First-principles data

crystal & space group & system & method & result \\
\hline
CHf$_{3}$N$_{3}$Zr & #221 & Cl$_{\mathrm{N}}$, on 1 of 12 sublattice sites & MS-B86bl & density of states N(E) averaged over approximately E$_{F}$ ± 0.4 eV 0.273 states/eV per atom \\
Nb$_{2}$SSe$_{2}$Sn$_{2}$Te$_{5}$ & #8 & - & r2SCAN+rVV10 & density of states N(E) averaged over approximately E$_{F}$ ± 0.4 eV 0.479 states/eV per atom; mixing energy relative to NbSnS$_{3}$Se and NbSnTe$_{3}$Se in the Pm structure 13.99 meV per atom \\
Sc4ZnN3 & P63/mmc & Y substituting for Sc (6-fold site), 12.5% Y & r2SCAN+SOC & density of states N(E) averaged over approximately E$_{F}$ ± 0.4 eV 0.378 states/eV per atom \\
Al$_{6}$TaTi$_{5}$ & #65 & - & optB88-vdW & density of states N(E) averaged over approximately E$_{F}$ ± 0.4 eV 0.782 states/eV per atom \\
HfPd$_{9}$Zn$_{2}$ & #123 & In$_{\mathrm{Zn}}$, on 1 of 4 sublattice sites & r2SCAN & density of states N(E) averaged over approximately E$_{F}$ ± 0.4 eV 0.708 states/eV per atom \\
Nb$_{3}$Se$_{8}$W & - & neutral W$_{\mathrm{Nb}}$ (site 3 of 3) in a sheet, 36-atom host supercell & TM & density of states N(E) averaged over approximately E$_{F}$ ± 0.4 eV 0.531 states/eV per atom \\
Sn$_{5}$Te$_{7}$ & #164 & Br$_{\mathrm{Te}}$ (site 1 of 4), on 1 of 21 sublattice sites & r2SCAN+rVV10 & density of states N(E) averaged over approximately E$_{F}$ ± 0.4 eV 0.485 states/eV per atom \\
Co$_{3}$CuMo$_{4}$Nb$_{4}$Ti$_{4}$ & #215 & - & optB88-vdW & density of states N(E) averaged over approximately E$_{F}$ ± 0.4 eV 0.818 states/eV per atom \\